First-principles data

- the gas-phase reaction MoF6 + SiH(NH2)3 → MoHF5 + SiF(NH2)3, second reactant: a molecular model of a hydride on nitride; surface modeled: silicon nitride: transition-state theory with Eckart tunneling on PBE0-D3(BJ)//ωB97X-D3(BJ) (remark: not checked against measurements) log10 of the bimolecular rate constant in cm³/(molecule·s) at 100 °C (high-pressure limit) -18.9, log10 of the bimolecular rate constant in cm³/(molecule·s) at 200 °C (high-pressure limit) -18.0, log10 of the bimolecular rate constant in cm³/(molecule·s) at 300 °C (high-pressure limit) -17.4, log10 of the bimolecular rate constant in cm³/(molecule·s) at 400 °C (high-pressure limit) -17.0